L12 NiPt₃(100) slab, terminated by 2 Pt over NiPt and, on the other side, terminated by NiPt over 2 Pt; r2SCAN; γ_avg 2.24 J/m²; average tensile surface stress (τ11 + τ22)/2 3.1 N/m
Bi₃SbS₆(001) slab (P2₁/m, no. 11), terminated by S over Bi; r²SCAN+rVV10; γ_avg 0.32 J/m²; average tensile surface stress (τ11 + τ22)/2 0.2 N/m
cubic CaTiO₃(100) slab (Pm3̄m, no. 221), terminated by TiO₂ over CaO and, on the other side, terminated by CaO over TiO₂; r2SCAN; γ_avg 1.14 J/m²; energy of occupied surface states above the valence band maximum 0.40 eV; surface LUMO depth below the bulk conduction band minimum 0.27 eV; average tensile surface stress (τ11 + τ22)/2 1.5 N/m
Ba₄SrGa₅Sn(101̄1) slab (P6̄m2, no. 187), terminated by BaGa over BaSr and, on the other side, terminated by BaGa over Ba; r2SCAN; γ_avg 0.62 J/m²; average tensile surface stress (τ11 + τ22)/2 0.5 N/m
Si₇C(100) slab (P4̄3m, no. 215), terminated by 2 Si over SiC and, on the other side, terminated by 2 Si over 2 Si and SiC; r2SCAN; γ_avg 1.44 J/m²; average tensile surface stress (τ11 + τ22)/2 2.0 N/m
AgCd₂AlSe₄(110) slab (I4̄2m, no. 121), terminated by Se over 2 Cd and, on the other side, terminated by AgAlSe₂ over Se; r²SCAN+rVV10; γ_avg 0.52 J/m²; average tensile surface stress (τ11 + τ22)/2 0.5 N/m
HfAs₂(001) slab (Pnma, no. 62), terminated by As over As and, on the other side, terminated by As over Hf; r2SCAN; γ_avg 1.11 J/m²; average tensile surface stress (τ11 + τ22)/2 2.3 N/m
Y₃Mg₃RhPtCu(101̄0) slab (P6̄, no. 174), terminated by a half-occupied layer of Mg over YMgCu, Mg and Rh and, on the other side, terminated by a half-occupied layer of Mg over Pt; r2SCAN; γ_avg 1.16 J/m²; average tensile surface stress (τ11 + τ22)/2 0.7 N/m